DFT results

| Compound | Symmetry | Functional | Remark | Magnetization M [μB/atom] |
|---|---|---|---|---|
| corundum-type Ti₂O₃ | - | BLYP | - | 0.00 |
| B2 RhY | Pm3̄m | PBEsol | - | 0.00 |
| EuKGeS₄ | P2₁ | B3LYP | - | 0.86 |
| ZnMn₂As₂ | P3̄m1 | r2SCANh | in its own antiferromagnetic order | 0.00 |
| MnCoNiLi₃O₆ | C2 | MS2 | - | 0.08 |
| CePt | Cmcm | HSEsol | - | 0.54 |
| Cs | Im-3m | optB86b-vdW | - | 0.00 |
| pyrite-type NiSe2 | Pa-3 | BLYP | in its own antiferromagnetic order | 0.00 |